Calculated properties

[r²SCAN+rVV10] Sn2Bi2Te5 (P-3m1, No. 164): shear modulus G = 22 GPa, E = 55 GPa
[r²SCAN] Fe2Pd (Fd-3m): shear modulus G = 86 GPa, E = 222 GPa